First-principles data

| Compound | Symmetry | Case | Theory | Remark | Result | expt. |
|---|---|---|---|---|---|---|
| β-trilithium nitride | - | +2.25% biaxial strain in the (10-10) plane | DFT (LDA) | without LO-TO splitting | top optical phonon 621 cm-1 | - |
| orthorhombic MnFe7 | Cmmm, orthorhombic | +1% biaxial strain in the (010) plane | MEAM (force field) | - | energy relative to the unstrained cell 2.317 meV/atom; mean in-plane stress, positive in tension 3.083 GPa | - |
| rhombohedral MnSe (manganese monoselenide) | R-3m, rhombohedral | - | DFT-PBEsol | - | lattice constant a 3.756 Å; lattice constant c 9.150 Å; density 5.966 g/cm³; mean distance to the nearest neighbour 2.651 Å | MnSe (cubic, Fm-3m): density = 5.59 g/cm³ (288 K) |
| rhombohedral SrCaO2 | R-3m, rhombohedral | +2.4% uniaxial strain along [0001] | DFT (r2SCAN) | - | mean electron mass 0.54 m_e | - |
| orthorhombic CdZnSb4 | F222, orthorhombic | - | DFT-PBE | - | density 6.010 g/cm³; mean distance to the nearest neighbour 2.802 Å; lattice constant a 4.973 Å; lattice constant b 11.96 Å; lattice constant c 12.35 Å; mean distance from the Sb site to its 4 nearest neighbours 2.866 Å | - |
| SnPtS2Se2 | - | sheet, +2% uniaxial strain in its plane, at right angles to a shortest lattice vector | rev-vdW-DF2 | doubtful | electron affinity 4.6 eV | - |
| tetragonal Sr3Ti2HfO9 | P4/mmm, tetragonal | +2.25% biaxial strain in the (001) plane | DFT-PBE | - | mean electron mass 0.69 m_e | - |
| HfNiGe | F-43m | - | DFT (r2SCAN) | without LO-TO splitting | top optical phonon 248 cm-1 | - |
| TaNb3As2N2 | Cm | - | MACE-MPA-0 (machine-learned potential) | doubtful: it relaxed to a cell whose proportions differ from the given one's by over 8% | shear modulus (Hill average) 48.65 GPa; Young's modulus (Hill average) 135.0 GPa; Poisson's ratio (Hill average) 0.387; longitudinal speed of sound in a polycrystal 5.363 km/s; transverse speed of sound in a polycrystal 2.299 km/s; elastic Debye temperature 318.1 K | - |
| trigonal CoNiAl2 | P3m1, trigonal | - | MACE-MPA-0 (machine-learned potential) | - | lowest optical phonon at the zone centre (negative if imaginary) 38.83 cm⁻¹ | - |
| Na2Pt | P63/mmc | - | DFT (LDA) | without LO-TO splitting | top optical phonon 239 cm-1 | - |
| La2Mn3AuSi4 | P-4m2 | +0.5% biaxial strain in the (001) plane | PET-OMat-S (machine-learned potential) | - | energy relative to the unstrained cell 0.480 meV/atom; mean in-plane stress, positive in tension 0.865 GPa | - |